Relaxed structures from a DFT study of an O vacancy near the interface of amorphous La2O3 on amorphous SiO2

They can include metastable forms and reference structures, such as a clean host or a free molecule. Learned potentials proposed many of the starting structures, and made any amorphous part.

A reaction's end (H2La36O123Si35, charge +2), relaxed in r2SCAN:
196
Lattice="11 0 0 0 11 0 0 0 26.0342" pbc="T T T"
Si 1.39 3.826 0.032
O 5.64 8.114 0.228
O 0.875 8.144 0.251
La 1.311 0.761 0.436
O 7.383 10.841 0.5
La 10.427 6.25 0.72
O 9.924 0.45 0.819
La 8.695 2.951 0.782
O 2.739 3.301 0.841
O 0.102 3.352 0.898
O 3.007 10.294 1.026
La 2.855 7.228 1.259
O 6.103 3.363 1.575
O 8.849 4.977 2.2
O 5.377 10.714 2.345
O 1.067 6.077 2.425
La 7.174 9.068 2.37
O 9.416 8.421 2.725
La 6.535 5.405 2.788
O 1.241 0.7 2.905
O 8.597 2.086 2.931
O 4.17 5.91 2.877
La 2.729 4.108 3.228
La 9.995 0.041 3.282
O 2.647 8.358 3.358
La 3.213 10.639 3.373
La 6.367 1.593 3.475
La 0.223 7.464 4.069
O 6.427 7.596 4.076
O 7.812 10.487 4.179
O 3.751 2.266 4.252
La 9.58 3.971 4.26
O 6.897 4.036 4.528
O 0.967 4.058 4.805
La 4.047 7.262 4.858
O 10.332 1.7 5.016
O 10.389 9.459 5.285
La 1.572 1.77 5.522
O 9.551 6.169 5.452
O 3.709 5.09 5.583
La 8.267 8.475 5.679
O 2.587 10.645 5.796
O 6.337 1.453 5.852
O 1.755 7.426 6.009
La 5.382 3.554 6.244
La 8.605 1.026 6.378
La 1.643 5.225 6.845
H 4.992 8.157 7.015
La 1.046 9.488 6.983
O 7.572 10.236 7.445
O 1.746 2.814 7.611
O 8.844 3.118 7.557
La 5.343 10.605 7.782
O 10.61 0.298 7.906
La 8.87 5.675 7.878
O 9.138 7.957 7.885
H 3.471 8.729 7.971
O 6.268 4.94 8.106
O 5.181 1.893 8.427
O 2.99 9.358 8.54
O 0.013 5.208 8.571
O 2.996 5.345 8.904
La 10.724 2.604 9.015
La 4.933 6.701 9.225
La 7.157 2.994 9.332
La 9.265 9.852 9.255
La 3.283 2.874 9.39
O 5.662 9.112 9.599
O 8.922 1.407 10.085
O 8.534 4.705 10.165
La 1.231 5.922 10.498
O 0.271 8.864 10.623
O 1.2 3.594 10.674
O 2.516 1.106 10.776
La 2.542 9.732 10.939
O 3.243 7.293 11.138
O 6.119 6.582 11.238
O 4.188 3.784 11.517
O 8.504 9.851 11.508
O 6.574 2.422 11.613
La 6.364 8.902 11.755
La 8.054 5.371 12.231
La 8.577 1.176 12.311
Si 5.397 3.164 12.433
O 4.684 10.485 12.389
La 2.013 2.539 12.546
O 10.644 6.26 12.64
La 10.271 8.779 12.768
La 4.269 6.108 12.88
O 0.083 1.434 13.099
O 1.918 5.04 13.12
O 5.978 4.427 13.246
O 1.565 9.687 13.163
O 4.595 2.037 13.346
O 8.897 3.372 13.284
O 8.161 7.633 13.385
Si 4.711 0.428 13.681
Si 0.575 5.626 13.819
O 5.664 7.731 13.954
O 9.539 10.698 14.096
O 3.35 0.208 14.538
O 6.122 0.238 14.51
Si 10.647 0.78 14.538
Si 7.124 7.751 14.645
Si 2.084 10.185 14.603
O 10.788 4.511 14.707
Si 9.499 3.499 14.773
O 0.989 6.855 14.857
O 0.9 0.068 15.315
O 9.993 2.056 15.352
O 3.527 6.303 15.423
O 2.566 8.871 15.431
O 7.381 9.131 15.462
O 8.311 4.091 15.715
O 7.431 6.555 15.692
Si 2.246 7.331 15.763
Si 6.694 10.52 15.879
O 5.664 4.723 16.188
Si 7.254 5.119 16.389
Si 4.244 5.356 16.609
O 7.768 0.448 16.655
O 5.42 10.268 16.844
O 3.121 4.237 16.936
O 2.076 7.248 17.369
O 0.956 2.846 17.727
O 4.483 6.354 17.857
Si 8.251 1.157 18.027
O 7.614 5.172 17.977
O 9.862 1.314 18.128
O 7.548 2.605 18.183
Si 2.369 3.493 18.167
Si 3.338 7.38 18.404
Si 5.165 9.86 18.386
O 3.904 8.871 18.461
O 3.392 2.347 18.654
Si 10.742 2.521 18.762
O 9.759 3.808 18.933
Si 8.14 3.943 18.893
O 6.513 9.138 18.974
O 4.814 0.186 19.244
O 7.803 0.34 19.338
O 1.952 4.53 19.349
Si 3.745 1.254 19.788
O 2.901 6.904 19.857
Si 7.574 9.883 19.956
O 0.373 2.141 20.217
O 9.026 9.193 20.184
O 2.409 0.471 20.255
O 7.592 4.073 20.407
Si 2.504 5.489 20.521
O 4.381 2.09 21.033
Si 1.088 0.956 21.072
O 3.811 4.743 21.098
O 0.318 8.181 21.13
O 0.007 10.773 21.18
Si 10.23 9.368 21.275
O 6.791 10.037 21.36
O 1.475 5.905 21.713
Si 4.374 3.464 21.88
Si 7.421 3.83 21.981
Si 1.32 7.464 22.182
O 2.839 8.097 22.201
O 5.85 3.818 22.395
O 1.644 1.471 22.511
O 8.025 2.403 22.49
O 9.519 9.301 22.72
O 8.076 5.056 22.795
Si 6.307 10.044 22.862
O 4.745 9.679 23.12
O 3.496 3.259 23.236
Si 3.847 8.347 23.415
O 6.418 0.516 23.53
O 0.777 7.745 23.682
O 7.156 8.983 23.745
Si 2.461 2.088 23.765
O 4.89 7.171 23.779
Si 7.565 1.644 23.854
Si 8.741 8.666 23.952
O 8.979 7.093 24.158
Si 8.252 5.64 24.283
O 8.833 0.874 24.534
O 1.354 2.832 24.715
O 0.92 10.314 24.705
O 3.375 1.216 24.785
O 2.989 8.625 24.782
O 6.957 2.646 24.943
Si 1.283 8.789 24.867
O 6.816 5.909 25.034
O 9.151 4.782 25.269
Si 5.484 6.829 25.275
O 9.191 9.329 25.356
La 4.886 3.537 25.694
O 1.421 5.39 25.773
Si 8.832 10.848 25.833
O 4.478 5.797 26
La 4.884 10.502 25.958

A reaction's end (H2La36O123Si35, charge +2), relaxed in HSE06:
196
Lattice="11 0 0 0 11 0 0 0 26.0342" pbc="T T T"
Si 1.367 3.853 0.09
O 0.917 8.179 0.263
O 5.626 8.151 0.254
La 1.288 0.798 0.461
O 7.376 10.83 0.536
La 8.732 2.997 0.804
O 9.922 0.423 0.875
O 0.121 3.23 0.922
O 2.733 3.348 0.886
La 10.367 6.426 0.876
O 3.004 10.391 1.05
La 2.822 7.215 1.323
O 6.084 3.37 1.606
O 8.847 4.953 2.277
O 5.381 10.73 2.349
La 7.181 9.057 2.394
O 1.018 6.182 2.538
O 9.436 8.314 2.636
La 6.527 5.389 2.823
O 8.595 2.074 2.939
O 4.161 5.894 2.915
O 1.218 0.66 3.008
La 9.99 0.019 3.329
La 2.685 4.14 3.263
La 6.391 1.6 3.423
O 2.751 8.403 3.396
La 3.242 10.657 3.366
O 6.438 7.573 4.052
La 0.129 7.482 4.248
O 7.807 10.447 4.188
O 3.654 2.334 4.308
La 9.534 3.937 4.311
O 6.875 4.011 4.546
O 0.929 3.996 4.839
La 4.06 7.249 4.881
O 10.268 1.664 5.058
O 10.343 9.419 5.374
La 1.515 1.769 5.506
O 9.561 6.116 5.546
O 3.654 5.1 5.612
O 6.234 1.4 5.771
La 8.11 8.494 5.806
O 2.911 10.693 5.885
O 1.783 7.455 6.102
La 5.296 3.52 6.204
La 8.504 0.97 6.381
H 5.352 8.104 6.841
La 1.594 5.21 6.856
La 1.332 9.548 7.086
O 7.451 10.232 7.432
La 4.956 10.713 7.433
O 1.676 2.795 7.594
O 8.762 3.042 7.562
O 10.651 0.264 7.94
La 8.805 5.626 7.908
O 8.779 7.88 8.02
O 6.182 4.866 8.113
O 5.051 1.916 8.288
O 10.97 5.224 8.582
O 3.055 9.806 8.605
H 6.593 9.042 8.758
O 2.956 5.289 8.882
La 10.662 2.566 8.989
La 4.887 6.611 9.148
La 9.307 9.846 9.228
La 7.077 2.912 9.286
La 3.201 2.816 9.384
O 5.884 9 9.424
O 8.893 1.368 10.062
O 8.441 4.613 10.15
La 1.227 5.868 10.482
O 0.228 8.899 10.534
O 1.145 3.566 10.655
La 2.503 9.784 10.84
O 2.506 1.141 10.869
O 3.259 7.271 11.044
O 6.083 6.567 11.198
O 4.146 3.767 11.481
O 8.472 9.823 11.462
O 6.534 2.406 11.572
La 6.408 8.828 11.777
La 8 5.325 12.185
La 8.553 1.171 12.268
O 4.797 10.465 12.335
Si 5.356 3.145 12.39
La 1.973 2.553 12.556
O 10.628 6.278 12.619
La 10.253 8.774 12.702
La 4.247 6.105 12.821
O 0.033 1.441 13.045
O 1.899 5.067 13.07
O 1.498 9.635 13.117
O 5.934 4.417 13.191
O 4.576 2.014 13.31
O 8.832 3.357 13.272
O 8.131 7.639 13.354
Si 4.717 0.404 13.629
Si 0.556 5.629 13.789
O 5.666 7.701 13.926
O 9.524 10.685 14.032
O 3.325 0.149 14.418
O 6.081 0.247 14.532
Si 10.622 0.773 14.479
Si 2.045 10.153 14.533
O 10.775 4.477 14.631
Si 7.117 7.747 14.638
Si 9.474 3.487 14.741
O 0.971 6.813 14.869
O 0.89 0.073 15.242
O 9.971 2.041 15.306
O 3.518 6.296 15.404
O 2.53 8.853 15.379
O 7.347 9.14 15.44
O 8.322 4.106 15.711
O 7.451 6.565 15.689
Si 2.233 7.318 15.746
Si 6.682 10.535 15.886
O 5.679 4.751 16.188
Si 7.271 5.131 16.395
O 7.769 0.473 16.637
Si 4.253 5.378 16.601
O 5.445 10.278 16.889
O 3.145 4.256 16.958
O 2.085 7.27 17.353
O 0.974 2.871 17.736
O 4.492 6.396 17.829
Si 8.263 1.176 18.011
O 7.63 5.178 17.982
O 9.873 1.344 18.112
O 7.565 2.622 18.208
Si 2.387 3.509 18.182
Si 3.342 7.405 18.391
Si 5.17 9.875 18.426
O 3.903 8.895 18.47
O 3.399 2.351 18.654
Si 10.755 2.541 18.761
O 9.78 3.83 18.926
Si 8.163 3.96 18.912
O 6.501 9.147 19.042
O 4.812 0.201 19.276
O 7.82 0.338 19.303
O 1.977 4.534 19.373
Si 3.755 1.284 19.808
O 2.907 6.919 19.839
Si 7.587 9.913 19.979
O 0.372 2.159 20.219
O 9.039 9.226 20.211
O 2.422 0.517 20.301
O 7.658 4.099 20.441
Si 2.516 5.518 20.529
O 4.398 2.142 21.029
Si 1.095 1.002 21.102
O 3.821 4.788 21.123
O 0.337 8.226 21.147
O 0.025 10.812 21.208
Si 10.247 9.409 21.295
O 6.831 10.137 21.385
O 1.488 5.95 21.713
Si 4.398 3.506 21.887
Si 7.455 3.853 22.014
Si 1.343 7.507 22.191
O 2.865 8.126 22.204
O 5.877 3.862 22.38
O 1.639 1.54 22.538
O 8.026 2.417 22.533
O 9.541 9.346 22.738
O 8.114 5.044 22.871
Si 6.325 10.093 22.878
O 4.766 9.715 23.109
O 3.535 3.288 23.249
Si 3.865 8.392 23.419
O 6.427 0.543 23.591
O 0.816 7.794 23.692
O 7.17 9.015 23.735
Si 2.47 2.151 23.788
O 4.891 7.213 23.805
Si 7.563 1.682 23.908
Si 8.75 8.702 23.953
O 8.988 7.132 24.143
Si 8.268 5.688 24.338
O 8.828 0.929 24.612
O 1.381 2.927 24.728
O 0.929 10.352 24.744
O 3.365 1.276 24.818
O 3.015 8.697 24.783
Si 1.313 8.832 24.883
O 6.955 2.695 24.982
O 6.823 5.976 25.061
Si 5.476 6.869 25.3
O 9.15 4.892 25.389
O 9.187 9.357 25.361
La 4.869 3.566 25.74
O 1.341 5.426 25.939
Si 8.824 10.861 25.877
O 4.475 5.829 26.018
La 4.875 10.516 25.983

A reaction's end (H2La36O123Si35, charge +2), relaxed in HSE06:
196
Lattice="11 0 0 0 11 0 0 0 26.0342" pbc="T T T"
O 4.497 5.828 0.005
Si 1.423 3.8 0.052
O 0.883 8.104 0.248
O 5.62 8.152 0.245
La 1.326 0.725 0.457
O 7.391 10.829 0.535
La 10.502 6.169 0.727
O 9.931 0.46 0.843
La 8.697 2.978 0.785
O 2.749 3.256 0.875
O 0.103 3.408 0.905
O 3.029 10.279 1.049
La 2.87 7.277 1.278
O 6.121 3.443 1.593
O 8.876 5.006 2.203
O 5.388 10.8 2.366
O 1.092 6.131 2.463
La 7.17 9.156 2.474
La 6.581 5.466 2.788
O 1.244 0.673 2.926
O 8.611 2.151 2.92
O 4.188 5.971 2.903
O 9.377 8.528 2.91
La 2.745 4.138 3.246
La 10.001 0.092 3.322
O 2.689 8.394 3.378
La 3.252 10.695 3.387
La 6.39 1.685 3.471
La 0.279 7.554 4.12
O 3.692 2.285 4.221
O 6.406 7.672 4.157
O 7.82 10.6 4.214
La 9.621 4.002 4.261
O 6.886 4.153 4.524
O 1.004 4.004 4.798
La 4.045 7.261 4.81
O 10.297 1.737 5.053
O 10.507 9.517 5.346
La 1.554 1.764 5.516
O 9.688 6.161 5.462
O 3.692 5.125 5.57
La 8.403 8.538 5.687
O 6.364 1.613 5.793
O 2.831 10.675 5.835
O 1.846 7.448 6.046
La 5.379 3.627 6.246
La 8.527 1.031 6.39
La 1.616 5.225 6.843
H 6.06 7.556 6.938
La 1.318 9.535 7.084
O 7.5 10.221 7.381
H 6.256 8.046 7.491
O 1.733 2.8 7.574
O 8.811 3.108 7.6
La 5.112 10.611 7.833
La 8.863 5.658 7.904
O 9.041 7.922 7.885
O 10.649 0.282 7.954
O 6.202 4.9 8.102
O 5.146 1.831 8.45
O 10.99 5.201 8.563
O 3.057 9.706 8.611
O 2.936 5.285 8.884
La 10.704 2.538 8.977
La 9.261 9.84 9.198
La 7.127 2.987 9.331
La 4.843 6.621 9.342
La 3.231 2.822 9.388
O 5.675 8.903 9.501
O 8.895 1.422 10.068
O 8.436 4.752 10.166
La 1.204 5.843 10.506
O 0.222 8.892 10.555
O 1.165 3.546 10.654
O 2.505 1.118 10.826
La 2.494 9.75 10.855
O 3.2 7.198 11.115
O 6.04 6.527 11.29
O 8.457 9.841 11.442
O 4.16 3.766 11.486
O 6.555 2.431 11.604
La 6.357 8.857 11.698
La 7.992 5.345 12.246
La 8.556 1.166 12.272
O 4.754 10.47 12.341
Si 5.357 3.146 12.414
La 1.984 2.522 12.548
O 10.626 6.263 12.643
La 10.234 8.772 12.692
La 4.232 6.092 12.914
O 0.041 1.441 13.066
O 1.88 5.018 13.115
O 1.49 9.631 13.133
O 5.913 4.404 13.249
O 4.563 2.006 13.313
O 8.842 3.353 13.275
O 8.121 7.632 13.351
Si 4.698 0.398 13.642
Si 0.543 5.61 13.82
O 5.64 7.724 13.934
O 9.519 10.682 14.031
O 3.308 0.15 14.441
O 6.064 0.237 14.539
Si 10.614 0.766 14.493
Si 7.098 7.753 14.623
Si 2.031 10.148 14.552
O 10.745 4.484 14.681
Si 9.459 3.476 14.755
O 0.964 6.802 14.889
O 0.874 0.063 15.264
O 9.952 2.029 15.32
O 3.504 6.298 15.443
O 2.511 8.851 15.407
O 7.346 9.13 15.446
O 8.285 4.083 15.706
O 7.42 6.549 15.664
Si 2.213 7.316 15.775
Si 6.66 10.514 15.887
O 5.652 4.739 16.205
Si 7.246 5.123 16.385
Si 4.229 5.36 16.627
O 7.737 0.446 16.66
O 5.41 10.245 16.875
O 3.118 4.233 16.958
O 2.061 7.26 17.381
O 0.949 2.838 17.741
O 4.463 6.36 17.87
Si 8.235 1.153 18.026
O 7.62 5.168 17.971
O 9.846 1.317 18.127
O 7.541 2.603 18.206
Si 2.361 3.481 18.179
Si 3.319 7.38 18.418
Si 5.154 9.849 18.415
O 3.89 8.866 18.494
O 3.382 2.332 18.654
Si 10.731 2.514 18.768
O 9.756 3.804 18.936
Si 8.139 3.944 18.899
O 6.496 9.127 19.011
O 4.801 0.179 19.265
O 7.797 0.325 19.33
O 1.948 4.51 19.367
Si 3.736 1.252 19.797
O 2.88 6.89 19.864
Si 7.57 9.88 19.968
O 0.355 2.132 20.225
O 9.024 9.194 20.194
O 2.4 0.478 20.273
O 7.611 4.085 20.42
Si 2.483 5.481 20.533
O 4.368 2.098 21.034
Si 1.08 0.961 21.086
O 3.776 4.739 21.139
O 0.325 8.194 21.135
O 0.004 10.777 21.194
Si 10.229 9.373 21.28
O 6.802 10.052 21.376
O 1.452 5.909 21.715
Si 4.364 3.46 21.894
Si 7.416 3.853 21.993
Si 1.323 7.469 22.182
O 2.846 8.085 22.211
O 5.842 3.831 22.379
O 1.639 1.474 22.526
O 8.012 2.434 22.533
O 9.523 9.306 22.723
O 8.05 5.085 22.813
Si 6.312 10.047 22.873
O 4.752 9.675 23.128
O 3.517 3.226 23.265
Si 3.85 8.348 23.424
O 6.425 0.514 23.549
O 0.781 7.746 23.68
Si 2.471 2.062 23.784
O 4.891 7.178 23.803
O 7.164 8.989 23.75
Si 7.544 1.662 23.884
Si 8.748 8.683 23.961
O 8.989 7.112 24.169
Si 8.248 5.672 24.296
O 8.815 0.92 24.586
O 1.369 2.803 24.746
O 0.922 10.295 24.745
O 3.368 1.18 24.802
O 2.987 8.622 24.785
Si 1.286 8.771 24.874
O 6.911 2.643 24.977
O 6.826 5.956 25.064
O 9.139 4.796 25.272
Si 5.487 6.862 25.3
O 9.198 9.362 25.352
La 4.883 3.578 25.737
O 1.495 5.36 25.796
Si 8.833 10.865 25.86
La 4.902 10.513 25.985
